First-principles data

Compound; Space group; System; Method; Remark; Result
TiCo2Al5; #139; Ru substituting for Co (Ru(Co)), 1 of 8 replaced; DFT-LDA; -; density of states within about 0.4 eV of the Fermi level 0.525 states/eV per atom
CsYbS2; #194; P substituting for S (P(S)), 1 of 16 replaced; HSEsol; -; density of states within about 0.4 eV of the Fermi level 0.590 states/eV per atom
Sr2Ni3Pd3Sn; #1; -; r2SCAN meta-GGA; -; bulk modulus 91 GPa
Ge3SiC4; P-6m2; -; DD-PBE0; -; "calculated widest gap near the Fermi level 2.150 eV; calculated gap between filled and empty levels 2.150 eV"
CaPd2Sb; #62; Sr substituting for Ca (Sr(Ca)), 1 of 8 replaced; SevenNet-l3i5 (machine-learned potential); -; substitution energy 0.0 eV
La5Ag2Zn; I4/mcm; neutral Zn vacancy, 32-atom cell; DFT (PBEsol); -; density of states within about 0.4 eV of the Fermi level 1.169 states/eV per atom
ZrTa2WC4; -; slab model of the (11-20) surface, t ≈ 8 Å, outermost Ta atoms replaced with Nb; PBEsol+DMFT; -; "largest lasting moment of a d shell in the paramagnet 0.141 μB; largest instantaneous moment of a d shell 1.683 μB; mass enhancement of the quasiparticles 1.027"
Bi2S3O12; #15; As substituting for O (As(O)) (site 1 of 6), 1 of 24 replaced; vdW-DF-cx; -; "net spin moment of the cell 1 μB; largest spin moment on one atom 0.812 μB"
ordered In0.25Ga0.75Se0.875S0.125; -; I substituting for Se (I(Se)) (site 1 of 7) in a sheet, 1 of 14 replaced; PBEsol+D3(BJ); doubtful; work function 4.2 eV
Mo3VS6Se2; #8; neutral vanadium-on-Mo antisite (next to 6 S), supercell size: 24 atoms; HISS; -; "net spin moment of the cell 3.027 μB; largest spin moment on one atom 1.307 μB"
BaTi4S8; #166; Se substituting for S (Se(S)) (site 1 of 2), dopant: Se, 3.12%; v2-sregTM; -; density of states within about 0.4 eV of the Fermi level 0.527 states/eV per atom
(001) GdRu2B2 surface; #70; slab thickness = 7.3 Å; r2SCAN meta-GGA; -; "density of states within about 0.2 eV of the Fermi level 0.331 states/eV per atom; spin polarisation near the Fermi level 7.47 %; largest spin moment on one atom 6.813 μB"